Computed values

triclinic MnAl3O6 [P-1]; PBE; density: 3.78 g/cm³; energy above competing phases: 55 meV/atom; cohesive energy: 5.88 eV/atom
triclinic Al3BO6 [P-1]; r2SCAN; density: 3.80 g/cm³; energy above competing phases: 138 meV/atom; cohesive energy: 6.41 eV/atom
NiAs-type nickel antimonide; r2SCAN; density: 8.75 g/cm³; energy above competing phases: -76 meV/atom; cohesive energy: 3.85 eV/atom; states at Fermi level: 0.43 per eV per atom [experiment: density = 8.23 g/cm³ (breithauptite, specific gravity)]
tetragonal Na4IrO4 [I4/m]; r2SCAN; density: 4.87 g/cm³; energy above competing phases: -36 meV/atom; cohesive energy: 3.97 eV/atom
tetragonal Mn2Cu5GaAs2 [I4/mmm]; r2SCAN+rVV10; density: 7.93 g/cm³; cohesive energy: 3.87 eV/atom; states at Fermi level: 0.227 per eV per atom
cubic LiPtGa2 [Fm-3m]; r2SCAN; density: 9.98 g/cm³; cohesive energy: 3.89 eV/atom; states at Fermi level: 0.21 per eV per atom
monoclinic BaPt4Se6 [C2/m]; r2SCAN; density: 8.48 g/cm³; cohesive energy: 4.41 eV/atom
LiThON [R-3m]; r2SCAN; density: 8.11 g/cm³; energy above competing phases: 39 meV/atom; cohesive energy: 6.08 eV/atom
rhombohedral Ta3B4C [R-3m]; PBE; density: 12.80 g/cm³; energy above competing phases: 21 meV/atom; cohesive energy: 7.82 eV/atom; states at Fermi level: 0.19 per eV per atom
monoclinic Na2LaBiTe4 [C2/m]; r2SCAN+rVV10; density: 5.65 g/cm³; energy above competing phases: 9 meV/atom; cohesive energy: 3.52 eV/atom
hexagonal FeNbMoO7 [P6_3]; r2SCAN; density: 3.03 g/cm³; cohesive energy: 5.88 eV/atom
monoclinic Pb(VO)2(PO4)2 [P2_1/c]; r2SCAN+U; density: 4.66 g/cm³; energy above competing phases: -3 meV/atom
Fe3Ge2Sb [P6/mmm]; PBE; density: 7.85 g/cm³; energy above competing phases: 31 meV/atom; cohesive energy: 4.23 eV/atom; states at Fermi level: 0.89 per eV per atom
monoclinic PdICl [P2_1/c]; r2SCAN+rVV10; density: 5.50 g/cm³; cohesive energy: 2.85 eV/atom
orthorhombic NdCoGa [Pnma]; PBE; density: 7.94 g/cm³; energy above competing phases: 0 meV/atom; states at Fermi level: 0.71 per eV per atom
triclinic Rb4SnO4 [P-1]; PBE; density: 4.09 g/cm³; energy above competing phases: -82 meV/atom; cohesive energy: 3.54 eV/atom
orthorhombic Li5CuSbAs [Pmma]; r2SCAN+rVV10; density: 3.61 g/cm³; energy above competing phases: 30 meV/atom; cohesive energy: 2.89 eV/atom
monoclinic Li5CuO4 [C2/m]; r2SCAN; density: 2.82 g/cm³; energy above competing phases: 61 meV/atom; cohesive energy: 3.99 eV/atom
tsumoite (bismuth monotelluride); r2SCAN+D4; density: 7.92 g/cm³; energy above competing phases: 4 meV/atom; states at Fermi level: 0.02 per eV per atom [experiment: density = 8.23 g/cm³ (tsumoite)]
hexagonal LaRh2Ga3 [P6/mmm]; r2SCAN; density: 8.57 g/cm³; cohesive energy: 4.65 eV/atom; states at Fermi level: 0.82 per eV per atom
cubic CsRbZrI6 [F-43m]; r2SCAN+rVV10; density: 4.62 g/cm³; energy above competing phases: 5 meV/atom; cohesive energy: 3.25 eV/atom
rhombohedral praseodymium(III) oxide [R-3c]; r2SCAN; density: 6.39 g/cm³ [experiment: Pr2O3 (phase not stated): density = 6.88 g/cm³]
tetragonal Rb2FeF6 [I4/mmm]; PBE; density: 3.45 g/cm³; energy above competing phases: -44 meV/atom; cohesive energy: 3.96 eV/atom
Hf3TaC4 [Pm-3m]; r2SCAN; density: 13.13 g/cm³; energy above competing phases: 15 meV/atom; cohesive energy: 8.19 eV/atom; states at Fermi level: 0.18 per eV per atom
hexagonal LaPtTe [P6_3/mmc]; r2SCAN+rVV10; density: 10.09 g/cm³; energy above competing phases: 170 meV/atom; cohesive energy: 5.61 eV/atom; states at Fermi level: 0.08 per eV per atom
cubic LaPtSb [F-43m]; r2SCAN; density: 9.46 g/cm³; energy above competing phases: 43 meV/atom; cohesive energy: 5.35 eV/atom
corundum-type manganese(III) oxide; r2SCAN+U; density: 5.08 g/cm³; energy above competing phases: 63 meV/atom; states at Fermi level: 0.29 per eV per atom [experiment: Mn2O3 (phase not stated): density = 4.8 g/cm³]
monoclinic vanadium ferrite [C2/m]; r2SCAN+U; density: 4.95 g/cm³; energy above competing phases: 66 meV/atom
monoclinic FeRuTe4 [P2_1/c]; r2SCAN; density: 8.60 g/cm³; energy above competing phases: 51 meV/atom; cohesive energy: 3.53 eV/atom
orthorhombic LuIrGe [Pnma]; PBEsol; density: 13.95 g/cm³; states at Fermi level: 0.30 per eV per atom
cubic Gd4Ir3 [I-43d]; PBE; density: 12.32 g/cm³; energy above competing phases: 39 meV/atom; cohesive energy: 5.95 eV/atom; states at Fermi level: 0.50 per eV per atom
β-antimony trioxide; r2SCAN+D4; density: 5.86 g/cm³; energy above competing phases: -39 meV/atom [experiment: density = 5.844 g/cm³ (valentinite, X-ray)]